## diamond cubic silicon, Ti_i center, charge +1, spin 3/2, about Td symmetry, nucleus: Si with 4 Si at 2.36 Å, 6.1 Å from the atom with the most spin, mean of 24 alike
HSE06 results
remark: the isotropic part lacks core polarization
Si-29 contact hyperfine constant: -1.69 MHz
silicon-29 dipolar hyperfine coupling constant (A∥ − A_iso)/2: -0.19 MHz

## baddeleyite (zirconia), H_O center, single-mode relaxation-time approximation at 300 K, 1×10²⁰ defects per cm³ of charge +1 on 3-coordinated O sites, excluding scattering by free carriers
r2SCAN + T-matrix and Boltzmann transport results
remark: this method missed its lab check on dopants that give free carriers; the defect's scattering is probably a little low; the host's anharmonic force constants fit less well than usual
phonon frequency at 50% cumulative lattice thermal conductivity: 2.8 THz
phonon mean free path (MFP) at which cumulative κ reaches 50% of the total: 26 nm

## C-doped ferromagnetic Ni(100) (one Ni site substituted, 1.7 Å below the surface), C displaced from the lattice site after relaxation
rev-vdW-DF2 results
remark: this method missed its lab check on pure metals
C-for-Ni replacement energy (reservoirs: gaseous CH4 minus 2 H2, ferromagnetic bulk Ni): 1.88 eV
segregation energy relative to the equivalent site 5.2 Å below the surface (negative if this site is favored): -1.15 eV

## gaseous FeCp(NH2), name: amido(cyclopentadienyl)iron
ωB97M-V//ωB97X-D3(BJ) results
remark: not checked against measurements; a structure keeps a stray imaginary mode
adiabatic ionisation potential (AIP): 7.50 eV

## aqueous-phase [GaF2(H2O)4]+, octahedral coordination, spin singlet
B3LYP-D4/C-PCM with no outer waters results
highest ν_harm: 3802 cm⁻¹

## baddeleyite-type hafnium oxide, Ta_i center, charge +2, spin 1/2, about C1 symmetry, nucleus: O with 4 Hf at 2.15 to 2.46 Å, 1 Ta at 2.39 Å and 1 O at 2.41 Å, 2.39 Å from the atom with the most spin
HSE06 results
isotropic ¹⁷O HFCC: -11.3 MHz
A_dip(¹⁷O) (A∥ = A_iso + 2A_dip): -0.84 MHz
¹⁷O quadrupolar coupling constant C_Q: -2.91 MHz
electric field gradient asymmetry parameter: 0.35
atomic spin population (Voronoi partitioning): 0.011 electrons
N_s↑ − N_s↓ in the atom's PAW sphere: 0.001 electrons

## gas-phase dissociative electron attachment e⁻ + TiEtCl → TiEt + Cl⁻
ωB97M-V//ωB97X-D3(BJ) results
remark: not checked against measurements
thermochemical threshold at 0 K: 1.48 eV

## Mo(110) bearing 0.9 terrace F per nm², etch step *MoF + *F → MoF2(g) (the Mo is an adatom, and takes F from the terrace), lateral cell area of 1.12 nm²
rev-vdW-DF2//r2SCAN+rVV10 results
remark: not checked against measurements; the open-shell product is less sure
overall reaction energy to the desorbed products: 5.16 eV
E_des(product): 4.79 eV
energy to desorb the gaseous product from its lowest-energy adsorbed form found: 5.48 eV

## atomic F on the Al-terminated θ-CuAl2(001) surface, least strongly bound atom of the F adlayer (5.5 nm⁻², 4 per cell), lowest-energy site, other adatoms remaining on the surface
rev-vdW-DF2 results
lowest of the three F normal-mode frequencies in a rigid host: 78 cm⁻¹
vibrational wavenumber of F in the frozen host (intermediate mode of three): 143 cm⁻¹
wavenumber ν̃ of the highest of three localised fluorine vibrations in a static lattice: 573 cm⁻¹

## amorphous hydrogenated silicon with 10 at.% hydrogen content (simulated as H12Si108), one H2O molecule, at rest in the lowest-energy site of one cell, centered 2.54 Å from the nearest atom of the pristine glass, shortest H–H contact 1.83 Å
r2SCAN+rVV10 results
remark: a learned potential made the glass; for the intact gas, which may also react with the glass
harmonic vibrational frequency of the guest's highest mode with the glass atoms frozen: 3560 cm⁻¹
ω_harm of the guest (2nd highest mode, fixed host): 3460 cm⁻¹
3rd highest harmonic vibrational wavenumber of the guest in the rigid glass: 1570 cm⁻¹
rigid-host harmonic frequency ω of guest mode 4 (in descending order of frequency): 670 cm⁻¹
rigid-host harmonic frequency ω of guest mode 5 (in descending order of frequency): 460 cm⁻¹
rigid-host harmonic frequency ω of guest mode 6 (in descending order of frequency): 300 cm⁻¹

## amorphous Si3N4 with 4.3 NH2 and 4.3 NH per 100 Å² of surface, reaction [C5H7O2]* + HfI4 → I* + [C5H7O2]HfI3 at a full inhibitor layer of acetylacetone (enol) (bound by Hacac + NH2* → C5H7O2* + NH3; 3.4 per nm²), lateral cell area: 1.16 nm²
HSE06-D3(BJ)//r2SCAN+rVV10 results
remark: not checked against measurements; a higher saddle may lie on the way; its edge-sharing tetrahedra may be unusually reactive; one patch of a glass that a learned potential made; the slab has a lower form
ΔE‡ relative to the separated reactants: 2.24 eV
E_TS − E_IS, with the adsorbed state as initial state (IS): 3.96 eV

## zinc-blende InAs (F-43m), interstitial Li, charge +1, no free-carrier scattering, 1e20 defects/cm³
HSE06 (partly with r2SCAN force constants) + T-matrix and Boltzmann transport results
remark: the same calculation in r2SCAN missed its lab check on dopants that give free carriers; the defect's scattering is probably a little low
avg. phonon-defect relaxation rate 1/τ_def (f = 0.5 THz): 0.018 ns⁻¹
avg. phonon-defect relaxation rate 1/τ_def (f = 1 THz): 0.57 ns⁻¹
avg. phonon-defect relaxation rate 1/τ_def (f = 1.5 THz): 11 ns⁻¹
avg. phonon-defect relaxation rate 1/τ_def (f = 2 THz): 42 ns⁻¹

## clean (110) surface of molybdenum in comparison with amorphous SiO2 bearing 4.1 OH per square nanometer, initial uptake of tricarbonyl(trimethylenemethane)ruthenium after the inhibitor 3-hexyne (100 Pa; a layer with a one-molecule gap in each cell wherever it stays), precursor partial pressure 10 Pa
transition-state theory on r2SCAN+rVV10 (no better than guessing on published processes) results
remark: this method missed its lab check on sticking probabilities; first steps on ideal surfaces, not a film's selectivity; one patch of a glass that a learned potential made; the limits are for a further step that takes 1 s or no time; the reference surface relaxed to a lower form; the slab has a lower form; this approach missed its lab check on selectivity; uptake on Mo(110) is rough
lower limit of the common logarithm of the Mo(110)-to-SiO2 uptake-rate ratio at 250 °C: 4.8
lower limit of the common logarithm of the Mo(110)-to-SiO2 uptake-rate ratio at 350 °C: 3.8
upper estimate of log10 of the uptake rate on Mo(110) relative to SiO2 at 250 °C: 8.8
upper estimate of log10 of the uptake rate on Mo(110) relative to SiO2 at 350 °C: 10.3

## aqueous conversion of [WO2(C2H4O2)(OH)2(H2O)] (distorted octahedral, singlet, ligand bound by 1 carboxyl O, protonated at carboxyl O) to [WO2(C2H3O2)(OH)(H2O)2] (octahedral, singlet, ligand bound by 1 carboxyl O), balanced by liquid water; ligand, in any protonation state: acetate
r2SCAN-D4/SMD//B3LYP-D4 with no outer waters results
remark: not checked against measurements
standard Gibbs energy change (ΔG°, 25 °C): 7.2 kJ mol⁻¹

## the aqueous oxidation of the Si-Si bond of SiH2(OH)-SiH2OH (a cluster model of silicon) by H2O2, 3 further explicit waters, etchant at 1 mol/L, an alternative to the lowest path found, multistep oxidation
LC-ωPBE-D3(BJ)/SMD//B3LYP-D4 results
remark: this method missed its lab check
free energy of activation ΔG_act (25 °C, max. rise from reactants or any prior minimum): 112.1 kJ mol⁻¹

## HfZrO4 (HZO) (Pc), Mn_i center, ordered alloy, at the energy minimum of the migration path
HSE06 results
remark: a rival form or path lies close; not checked against measurements
relaxation volume of the defect with charge +3, electron chemical potential at the VBM: 18.2 Å^3
relaxation volume ΔV_rel of the +3 charge state, Fermi energy at the conduction band edge: 23.5 Å^3

## a-InGaZnO (In:Ga:Zn = 5:1:6), In atom (with a share of the trapped electrons; neighbours O at 2.10, 2.11, 2.23 and 2.25 Å; nearest metal In at 2.88 Å; 2.35 Å from the defect) at an O vacancy holding one H (charge -1; as H on metal; the missing O was bonded to 3 In; nearest metals In at 1.9 Å, In at 2.2 Å, In at 2.4 Å, In at 2.5 Å and Ga at 3.6 Å)
r²SCAN results
remark: such values missed their lab check, which had only other elements; a learned potential made the glass; it may ionize in a larger cell; metals trap two of the electrons, and in HSE06 such forms are almost never as stable as charge +1; includes a lasting rearrangement of the glass
¹¹⁵In NQCC (C_Q): 265 MHz
quadrupolar asymmetry parameter η_Q: 0.43

## amorphous Ru50Ta50 with one added B atom, relaxed from the largest voids, site-averaged
PBEsol on r2SCAN geometries results
remark: not checked against measurements; a learned potential made the glass
solution energy relative to bulk B: -1.20 eV
solution energy at the transition state of the lowest-barrier hop (bulk B reference): -0.04 eV

## the aqueous cleavage of the Si-O bond of Si(OH)3-OZr(OH)3 (a cluster model of a silicate of Zr) by water (helped by H3PO4), 3 further explicit waters, etchant at 1 mol/L, associative path
r2SCAN-D4/SMD//B3LYP-D4 results
remark: this method missed its lab check; the metal has fewer neighbors than in many solids, so may react far more easily than its film; the metal may hold too few waters; forms with a further bridge, which can be much lower, were left out
free energy of activation ΔG_act (25 °C, max. rise from reactants or any prior minimum): 85.5 kJ mol⁻¹
per-bond log10 TST rate (rate in s⁻¹) for 1 M etchant at T = 25 °C: -2.2

## Au (Fm-3m), free-standing 0.47 nm diameter [111] nanowire, 7 atoms per repeat
r²SCAN results
DOS at E_F: 1.02 states/(eV atom)

## bare Ru(0001), (cyclopentadienyl)tris(dimethylamido)hafnium adsorbed on a full inhibitor layer of ethanol (bound by EtOH → C2H5O* + ½ H2; 5.7 per nm²), less one molecule per cell,, 1.57 nm² cell
r2SCAN+rVV10 results
shortest distance from the molecule's N to an inhibitor's H: 2.49 angstrom
precursor Hf height relative to the top of the undisturbed layer (highest heavy atom): 3.5 angstrom
Q_Bader(adsorbate): 0.01 e

## reaction Al(EtCp)Cl2* → AlCl2* + (EtCp)* on Al/Ni-terminated NiAl(110)
r2SCAN+rVV10//rev-vdW-DF2 results
remark: the same calculation in rev-vdW-DF2 missed its lab check; the saddle has no imaginary mode on a rigid slab
energy barrier for the surface reaction from the adsorbed initial state: 0.19 eV
E_TS − E(gas-phase reactant): -1.57 eV

## shandite Sn2Ni3S2, r²SCAN geometry
PBEsol + Boltzmann transport with a constant mean free path results
remark: the same calculation in r2SCAN missed its lab check
weak-field ordinary Hall coefficient at 295 K with the magnetic field along the a axis: -2.43 ×10⁻¹⁰ m³/C
low-field ordinary Hall coeff. (295 K, B ∥ c, n-type negative): -5.11 ×10⁻¹⁰ m³/C
295 K ordinary Hall coeff. (low field, avg. over directions, − for electrons, + for holes): -3.33 ×10⁻¹⁰ m³/C

## an isolated pair of neutral Hg and Pb atoms, lowest electronic state found
scalar-relativistic r2SCAN results
highest occupied molecular orbital energy at a separation of 1.6 Å: -5.27 eV
highest occupied molecular orbital energy at a separation of 1.8 Å: -4.91 eV
highest occupied molecular orbital energy at a separation of 2 Å: -4.68 eV
highest occupied molecular orbital energy at a separation of 2.2 Å: -4.51 eV
highest occupied molecular orbital energy at a separation of 2.4 Å: -4.38 eV
highest occupied molecular orbital energy at a separation of 2.6 Å: -4.27 eV

## In-doped 4H-SiC (P6₃mc, 1.3×10²¹ cm⁻³, 2.78% of Si sites substituted), periodic neutral impurity centers of 3m symmetry, hexagonal site with a first shell of 4 C, pristine r2SCAN lattice vectors, non-SOC calculation
LAK on r2SCAN geometries results
remark: not checked against measurements
calculated band gap of the pristine host: 3.008 eV

## A-lanthanum oxide, V_La center, total magnetization (μB): 1 for q = 0, 0 for q = -1, metastable minimum for q = 0
HISS results
remark: the same atoms are lower as another defect; the host also self-traps holes; such barriers missed their lab check, and real ones can be far lower
ΔE_b for h⁺ capture (Marcus), initial charge state -1: 0.00 eV

## Ge–N bond cleavage in Ge(OH)3-NH2 (a cluster model of the oxidized germanium nitride surface) by F⁻ in aqueous solution, plus 3 explicit H2O, etchant conc. 1 M, proceeding associatively
PBE0-D3(BJ)/SMD//B3LYP-D4 results
remark: this method missed its lab check
ΔG(separated reactants → reactant complex) at 25 °C: 13.2 kJ mol⁻¹
Gibbs energy of activation Δ‡G for TS1 measured from the isolated reactants (formation of the Ge-F bond, 25 °C): 30.7 kJ mol⁻¹
ΔG(INT1, adduct) at 25 °C relative to separated reactants: 17.8 kJ mol⁻¹
G_rel of the 2nd TS (H transfer, 25 °C, reference: reactants at infinite separation): 32.6 kJ mol⁻¹
Gibbs free energy change from the separated reactants to the second intermediate, an adduct, at 25 °C: 27.9 kJ mol⁻¹
ΔG(separated reactants → H-transfer TS3) at 25 °C: 27.8 kJ mol⁻¹

## m-Hf0.5Zr0.5O2 (space group P21/c) with substitutional Gd at 12.5% and Ti at 6.25% of cation sites plus charge-compensating vacancies at 3.12% of O sites, fully relaxed, single Hf13Zr13Gd4Ti2O62 SQS
LDA results
ε_r^S (static, mean): 19.2
smallest principal component of the clamped static dielectric tensor: 15.7
intermediate principal static dielectric constant (strain-clamped): 19.9
maximum principal value of the clamped static dielectric tensor (constant strain): 22.0

## the gas-phase ion-pair formation e⁻ + Ru(CO)3(PMe3) → Ru(CO)3⁻ + PMe3⁺ + e⁻
B2GP-PLYP-D3(BJ)//ωB97X-D3(BJ) results
remark: not checked against measurements
thermochemical threshold at 0 K: 8.12 eV

## RhSi (rhodium silicide) (P213), [100](001) slip, cut between adjacent atomic planes with a spacing of 1.43 Å
r²SCAN results
remark: not checked against measurements
γ_us (normal and lateral relaxation): 1474 mJ/m²
fractional slip displacement at the energy maximum, with lateral as well as normal relaxation: 0.25

## ZrN (zirconium nitride) (Fm-3m), freestanding 1.37 nm thick membrane with (100) surface orientation, made, 6 ML, T = 300 K, I ∥ [001]
PBEsol on rescaled r2SCAN geometries results
remark: not checked against measurements
ballistic electrical conductance per unit transverse length: 15.3 G₀/nm
specific ballistic conductance G_b/A: 0.867 ×10¹⁵ S/m²
(G_bal/A)/(G_bal/A)_bulk: 0.819
conductivity normalised by its bulk value at the same constant τ: 0.761

## hydrogen interstitial defect in a-Ga-Zn-O, Ga/Zn = 5/1, Δμ = 0 relative to ½H2, E_F = CBM, sample 7 with 174 atoms
DD-PBE0 results
remark: a learned potential made the glass; not checked against measurements
formation energy E^f[X^q] of the lowest-energy site, q = +1: 0.50 eV
ΔE_f(q = -1) at the lowest-energy site, with q = -1 limited to the hydride: 0.00 eV